DFT results

* Y3Ir2In4 in P-6: PBEsol compression modulus 96 GPa